1. trisodium antimonide (space group P63/mmc), lattice parameters set to Na3As values: PET-OMAD-S (machine-learned potential) G_Hill 18.02 GPa, Hill Young's modulus EH 46.10 GPa, C11 69.48 GPa, C12 27.65 GPa, C13 11.57 GPa, C33 73.26 GPa
2. Pd2Ni2GeSi3 (space group Pm): SevenNet-l3i5 (machine-learned potential) frequency of the lowest Γ-point optical mode (negative values denote imaginary frequencies) 77.08 1/cm
3. lithium indate (space group P4/mmm), 5 GPa: rev-vdW-DF2 frequency of the lowest Γ-point optical mode (negative values denote imaginary frequencies) -396.5 1/cm
4. ordered W0.75Mo0.25Se2 (space group Pmm2), (010) biaxial strain, ε = +1.5%: GLLB-SC computed direct gap Eg,dir 1.512 eV
5. VMoC2 (space group P4/mmm): MACE-MPA-0 (machine-learned potential) bulk modulus B 350 GPa
6. CdI2, sheet, +1% biaxial strain in its plane: MACE-MPA-0 (machine-learned potential) E(ε) − E(0) 0.951 meV per atom, average in-plane stress (tensile positive) 0.273 N/m
7. Sr2MnOF6 (space group Cc): DFT (r2SCAN) net magnetization 0.30 μB per atom
8. Pt3SeS5, sheet, +1.5% biaxial strain in its plane: rSCAN E(ε) − E(0) 5.755 meV per atom, average in-plane stress (tensile positive) 1.706 N/m